Q: What does HSE06 hybrid DFT give for a neutral Pd vacancy defect (Vac<sub>Pd</sub>) in InPdTi<sub>2</sub> [P4/mmm, no. 123] (32-atom cell)?
A: The density of states within about 0.4 eV of the Fermi level is 0.867 states/eV per atom.

Task: estimate the MS0 result for SnNi<sub>2</sub>La<sub>2</sub> [P4/mbm, no. 127].
Answer: density of states within about 0.4 eV of the Fermi level 0.704 states/eV per atom

Q: What does r²SCAN+D3(BJ)-ATM+SOC give for a neutral W vacancy defect (Vac<sub>W</sub>) (8-fold site) in Mo<sub>2</sub>W<sub>3</sub>Ta<sub>2</sub> [C2/m, no. 12] (28-atom cell)?
A: The density of states within about 0.4 eV of the Fermi level is 0.580 states/eV per atom.

Q: What does GGA-PBEsol give for neutral antisite Al on the Ti sublattice (Al<sub>Ti</sub>) (6-fold site) in Al<sub>3</sub>Ti<sub>3</sub>Si<sub>2</sub>C<sub>4</sub> [P-3m1, no. 164] (48-atom cell)?
A: The density of states within about 0.4 eV of the Fermi level is 0.280 states/eV per atom.

Q: What does HSE06 hybrid DFT give for a neutral Mo vacancy defect (Vac<sub>Mo</sub>) in Mo<sub>2</sub>WTa [P4/mmm, no. 123] (32-atom cell)?
A: The density of states within about 0.4 eV of the Fermi level is 0.477 states/eV per atom.

Task: estimate the GGA-PBEsol result for Ir<sub>2</sub>Ca<sub>2</sub>GeSi [P4mm, no. 99].
Answer: density of states within about 0.4 eV of the Fermi level 0.482 states/eV per atom

Q: What does HSEsol give for Ru<sub>2</sub>SrGe<sub>2</sub> [I4/mmm, no. 139]?
A: The density of states within about 0.4 eV of the Fermi level is 0.214 states/eV per atom.

Task: estimate the SCAN result for Si<sub>11</sub>C [P-4m2, no. 115].
Answer: density of states within about 0.4 eV of the Fermi level 0.044 states/eV per atom

Q: What does AM05 give for P substituting for Te (P<sub>Te</sub>) (site 1 of 3) in La<sub>2</sub>SbTe<sub>3</sub> [P4/nmm, no. 129] (8.33% P)?
A: The density of states within about 0.4 eV of the Fermi level is 0.284 states/eV per atom.

Task: estimate the r²SCAN+SOC result for a neutral H interstitial (H<sub>i</sub>) in Ga<sub>3</sub>Cu<sub>2</sub>Zr<sub>2</sub> [P2<sub>1</sub>/m, no. 11] (28-atom cell) (remark: doubtful: the average over energy may be far from the value at the Fermi level itself, and can even change the other way).
Answer: density of states within about 0.4 eV of the Fermi level 0.292 states/eV per atom

Task: estimate the GGA-PBEsol result for Ir substituting for Co (Ir<sub>Co</sub>) (site 4 of 4) in Co<sub>3</sub>Fe<sub>2</sub> [P-6m2, no. 187] (16.7% Ir).
Answer: density of states within about 0.4 eV of the Fermi level 1.466 states/eV per atom, spin polarisation near the Fermi level -20.77 %, net spin moment of the cell 17.82 μB and largest spin moment on one atom 2.505 μB

Q: What does mBEEF give for Cd substituting for Al (Cd<sub>Al</sub>) in Al<sub>2</sub>Zn<sub>3</sub>Ag<sub>2</sub> [C2/m, no. 12] (1 in 8)?
A: The density of states within about 0.4 eV of the Fermi level is 0.307 states/eV per atom.

Q: What does HSE06 hybrid DFT give for FeNiAs [P-62m] (remark: not the ground state)?
A: The density of states within about 0.4 eV of the Fermi level is 0.249 states/eV per atom, the spin polarisation near the Fermi level is 25.47 % and the largest spin moment on one atom is 3.074 μB.

Task: estimate the r²SCAN+SOC result for P substituting for Sb (8-fold site) in CaZn2Sb2 [Amm2] (1 in 12).
Answer: density of states within about 0.4 eV of the Fermi level 0.094 states/eV per atom

Task: estimate the r²SCAN-L result for Nb<sub>2</sub>ScLuSi<sub>2</sub> [P4mm, no. 99].
Answer: density of states within about 0.4 eV of the Fermi level 0.748 states/eV per atom

Q: What does r²SCAN-L give for a neutral Au vacancy defect (Vac<sub>Au</sub>) in InAg<sub>2</sub>Au [P-3m1, no. 164] (36-atom cell) (remark: doubtful)?
A: The density of states within about 0.4 eV of the Fermi level is 0.288 states/eV per atom.

Q: What does MS0 give for full-Heusler HfNi2Sn [Fm-3m]?
A: The density of states within about 0.4 eV of the Fermi level is 0.488 states/eV per atom.

Q: What does HISS give for Ag substituting for Cu (Ag<sub>Cu</sub>) (next to 6 Pd and 2 Pt) in Cu<sub>6</sub>Pd<sub>5</sub>Pt [C2/m, no. 12] (1 in 18)?
A: The density of states within about 0.4 eV of the Fermi level is 0.333 states/eV per atom.

Task: estimate the DFT-LDA result for Pd substituting for Rh (Pd<sub>Rh</sub>) in Rh<sub>3</sub>Ca<sub>2</sub>P [R-3m, no. 166] (1 in 12).
Answer: density of states within about 0.4 eV of the Fermi level 0.495 states/eV per atom

Q: What does r²SCAN+rVV10 give for a neutral He interstitial (He<sub>i</sub>) in Ga<sub>2</sub>MnTa [P4/mmm, no. 123] (32-atom cell)?
A: The density of states within about 0.4 eV of the Fermi level is 0.413 states/eV per atom, the spin polarisation near the Fermi level is -9.87 % and the largest spin moment on one atom is 3.567 μB.

Q: What does MS0 give for Cu substituting for Pd (Cu<sub>Pd</sub>) (site 2 of 3) in AgPd<sub>4</sub>La<sub>2</sub>Si<sub>3</sub> [P-4m2, no. 115] (1 in 16)?
A: The density of states within about 0.4 eV of the Fermi level is 0.529 states/eV per atom.

Task: estimate the OFR2 result for La substituting for Sr (La<sub>Sr</sub>) in AuSrSbSe<sub>3</sub> [P2<sub>1</sub>/m, no. 11] (1 in 4).
Answer: density of states within about 0.4 eV of the Fermi level 0.173 states/eV per atom

Q: What does r²SCAN+rVV10 give for a neutral In vacancy defect (Vac<sub>In</sub>) (next to 5 In) in In<sub>6</sub>ZnBa [P4/mmm, no. 123] (32-atom cell)?
A: The density of states within about 0.4 eV of the Fermi level is 0.292 states/eV per atom.

Q: What does GGA-PBEsol give for Bi substituting for Ge (site 1 of 2) in hexagonal Pd2Ge [P-62m] (5.56% Bi)?
A: The density of states within about 0.4 eV of the Fermi level is 0.225 states/eV per atom.

Task: estimate the TPSS result for Bi<sub>2</sub>YbO<sub>4</sub>Cl [P4/mmm, no. 123].
Answer: density of states within about 0.4 eV of the Fermi level 0.455 states/eV per atom

Q: What does HSEsol give for La2Cu3Si [P63/mmc]?
A: The density of states within about 0.4 eV of the Fermi level is 0.324 states/eV per atom.

Q: What does DFT-LDA give for V substituting for Nb (site 1 of 2) in HfNb2Si2C5 [Cm] (1 in 6)?
A: The density of states within about 0.4 eV of the Fermi level is 0.377 states/eV per atom.

Task: estimate the MS-PBEl result for AlB2-type HfB2 [P6/mmm].
Answer: density of states within about 0.4 eV of the Fermi level 0.097 states/eV per atom

Q: What does TM give for Be substituting for Pd (Be<sub>Pd</sub>) (site 2 of 2) in TiAl3-type InPd<sub>3</sub> [I4/mmm, no. 139] (1 in 24)?
A: The density of states within about 0.4 eV of the Fermi level is 0.443 states/eV per atom.

Q: What does HSE06 hybrid DFT give for a neutral Sr vacancy defect (Vac<sub>Sr</sub>) (11-fold site) in Sn<sub>4</sub>Sr<sub>3</sub>Sb [I4/mcm, no. 140] (32-atom cell)?
A: The density of states within about 0.4 eV of the Fermi level is 0.336 states/eV per atom.

Q: What does r2SCAN meta-GGA give for Ni<sub>9</sub>PdHf<sub>2</sub> [P4/mmm, no. 123]?
A: The density of states within about 0.4 eV of the Fermi level is 0.780 states/eV per atom, the spin polarisation near the Fermi level is -48.28 % and the largest spin moment on one atom is 0.772 μB.

Q: What does SG4 give for Ni<sub>3</sub>Cu<sub>3</sub>Sb<sub>2</sub> [Fmmm, no. 69]?
A: The density of states within about 0.4 eV of the Fermi level is 0.606 states/eV per atom.